Compound	Space group	Method	Result
Y2Fe15Co2	R-3m	r2SCAN meta-GGA	dNN(Co–Co) 2.31 Å; dNN(Fe–Fe) 2.44 Å; dNN(Y–Fe) 3.01 Å
Ga4Zn2Sr3	C2/m	r2SCAN meta-GGA	dNN(Ga–Ga) 2.47 Å; dNN(Zn–Ga) 2.53 Å; dNN(Sr–Ga) 3.38 Å
Ir2RhY3	P4/mmm	r2SCAN meta-GGA	dNN(Y–Ir) 2.95 Å; dNN(Y–Rh) 2.96 Å
In2Pd3Nb	P4/mmm	r2SCAN meta-GGA	dNN(Nb–Pd) 2.83 Å; dNN(Pd–In) 2.84 Å
C7H11NO3S	Cc	r2SCAN+rVV10	dNN(C–H) 1.09 Å; dNN(C–O) 1.44 Å; dNN(O–S) 1.44 Å; dNN(C–N) 1.46 Å
InNi6Y12	Im-3	r2SCAN meta-GGA	dNN(Ni–Ni) 2.34 Å; dNN(Y–Ni) 2.67 Å; dNN(Y–In) 3.48 Å
CaFe2(PO4)2(OH)	Pbam	r2SCAN+U	dNN(H–O) 0.98 Å; dNN(P–O) 1.50 Å; dNN(Fe–O) 1.93 Å; dNN(Ca–O) 2.33 Å
RbGa2Bi2	I4/mmm	r2SCAN+rVV10	dNN(Ga–Bi) 2.87 Å; dNN(Rb–Bi) 3.92 Å
ordered Ta1.5Nb1.5Sn	Pmm2	r2SCAN meta-GGA	dNN(Nb–Nb) 2.58 Å; dNN(Ta–Nb) 2.59 Å; dNN(Ta–Ta) 2.65 Å; dNN(Nb–Sn) 2.94 Å; dNN(Ta–Sn) 2.95 Å
C18H10Br2N2O4	P21/c	r2SCAN+rVV10	dNN(H–O) 1.05 Å; dNN(C–H) 1.08 Å; dNN(C–O) 1.22 Å; dNN(C–N) 1.34 Å; dNN(C–C) 1.36 Å; dNN(C–Br) 1.89 Å
Cs3NbCl8	P63mc	r2SCAN+rVV10	dNN(Nb–Cl) 2.37 Å; dNN(Cs–Cl) 3.16 Å
Ca4SiBr4	C2/m	r2SCAN+rVV10	dNN(Ca–Si) 2.81 Å; dNN(Ca–Br) 2.97 Å
TaAu5	P-62m	r2SCAN meta-GGA	dNN(Au–Au) 2.75 Å; dNN(Ta–Au) 2.86 Å
Pd2NiMn	P4/mmm	r2SCAN meta-GGA	dNN(Mn–Pd) 2.67 Å; dNN(Ni–Pd) 2.67 Å
Pt2ZrGe	Cmcm	r2SCAN meta-GGA	dNN(Pt–Ge) 2.50 Å; dNN(Zr–Ge) 2.82 Å
PdCaAs	I41md	r2SCAN meta-GGA	dNN(Pd–As) 2.44 Å; dNN(Ca–As) 3.16 Å
ZnAuAgSr	R3m	r2SCAN meta-GGA	dNN(Au–Zn) 2.67 Å; dNN(Ag–Zn) 2.71 Å; dNN(Sr–Ag) 3.21 Å
Sc5Sb2P	Pnma	r2SCAN meta-GGA	dNN(Sc–P) 2.55 Å; dNN(Sc–Sb) 2.91 Å
Zn4AgCu3	P4/mmm	r2SCAN meta-GGA	dNN(Cu–Zn) 2.53 Å; dNN(Ag–Zn) 2.65 Å
Zn6TiZr2	P6/mmm	r2SCAN meta-GGA	dNN(Zn–Zn) 2.44 Å; dNN(Ti–Zn) 2.89 Å; dNN(Zr–Zn) 2.93 Å
PuPaK2Se4	P2/m	r2SCAN+rVV10	dNN(Pa–Se) 2.90 Å; dNN(Pu–Se) 2.97 Å; dNN(K–Se) 3.25 Å
Mn2Rb3Cl9	C2/c	r2SCAN+U+rVV10	dNN(Mn–Cl) 2.27 Å; dNN(Rb–Cl) 3.34 Å
Ba5O13P3	P63/m	r2SCAN meta-GGA	dNN(P–O) 1.55 Å; dNN(Ba–O) 2.63 Å
C20H18Br4Cl2I2N2O2	P-1	r2SCAN+rVV10	dNN(C–H) 1.08 Å; dNN(C–O) 1.22 Å; dNN(C–N) 1.34 Å; dNN(C–C) 1.35 Å; dNN(C–Cl) 1.72 Å; dNN(C–Br) 1.88 Å
Ga4Pt2MgSc	Amm2	r2SCAN meta-GGA	dNN(Pt–Ga) 2.55 Å; dNN(Mg–Pt) 2.74 Å; dNN(Sc–Pt) 2.74 Å
Ga3Rh2La	Cmcm	r2SCAN meta-GGA	dNN(Rh–Ga) 2.47 Å; dNN(La–Ga) 3.11 Å
NpLi2Te3	C2/m	r2SCAN+rVV10	dNN(Li–Te) 2.97 Å; dNN(Np–Te) 3.04 Å
Al3MnY2	R-3m	r2SCAN meta-GGA	dNN(Mn–Al) 2.75 Å; dNN(Y–Al) 3.21 Å
Cr5N6	P63/mcm	r2SCAN meta-GGA	dNN(Cr–N) 1.94 Å
L21 AlTiPd2	-	r2SCAN meta-GGA	dNN(Pd–Al) 2.69 Å; dNN(Pd–Ti) 2.69 Å
C9H13EuN4O9	P-1	r2SCAN+rVV10	dNN(O–H) 0.96 Å; dNN(C–H) 1.08 Å; dNN(C–O) 1.26 Å; dNN(N–N) 1.31 Å; dNN(C–N) 1.34 Å; dNN(C–C) 1.39 Å
Bi3Fe2La7	Cmmm	r2SCAN+rVV10	dNN(La–Fe) 2.48 Å; dNN(La–Bi) 3.52 Å